1. Sc6GeSi2Se3 (C2/m): DFT (r2SCAN) average interband contribution to Im(ε) in the 800–2500 nm range 17
2. HfZrPt2 (Amm2): DFT (r2SCAN) ε2^inter(3 eV) 13, ε2^inter(5 eV) 13
3. BaFe3(PO4)3 (Imma): hybrid DFT (HSE06) magnitude of the largest Fe magnetic moment within atomic spheres 4.10 Bohr magnetons
4. CsNaCdCl4 (P21/m): r²SCAN+rVV10 energy above the convex hull 93 meV atom⁻¹, energy of cohesion 3.06 eV/atom, mass density 3.21 g/cm3
5. Au2O(TeO3)2 (Pba2): r²SCAN+rVV10 C11 61.7 GPa, C12 43.2 GPa, C13 14.8 GPa, C22 147 GPa, C23 42.9 GPa, C33 53.7 GPa
6. Ba2BiTaO6 (C2/m): DFT (r2SCAN) average Bader volume of Ba 23.3 Å^3, average Bader volume of Bi 16.8 Å^3, average Bader volume of Ta 9.0 Å^3, average Bader volume of O 14.2 Å^3
7. SnP4O11 (Cmce): DFT (r2SCAN) energy above the convex hull 25 meV atom⁻¹, energy of cohesion 5.12 eV/atom, mass density 2.80 g/cm3, ΔHf (incl. SOC) -2.113 eV/atom
8. Y3Pd12Sn (P4/mmm): DFT (r2SCAN) unscreened Drude plasma frequency ħω_p 3.43 eV, minimum unscreened ħω_p over polarizations 2.97 eV, lowest bulk plasmon energy 9.48 eV, solar absorptivity of the opaque material 47 %, luminous transmittance of a 10 nm thick film 21 %, spectral width of the hyperbolic regime 0.00 eV
9. Mg3Hf2Zr2 (Cmmm): DFT (r2SCAN) optical dielectric constant (real part, 633 nm) -12, absorptive part ε2 of the complex permittivity for 633 nm light 32
10. V4W3Rh (Pmmm): DFT (r2SCAN) ε2^inter(3 eV) 23, ε2^inter(5 eV) 16
11. Ce7TcBr12 (R-3): r²SCAN+U first-neighbor distance r(Ce–Tc) 2.79 angstrom, first-neighbor distance r(Ce–Br) 3.02 angstrom
12. PdAl6Si2 (P-62m): DFT (r2SCAN) average Bader volume of Pd 32.0 Å^3, average Bader volume of Al 9.2 Å^3, average Bader volume of Si 28.4 Å^3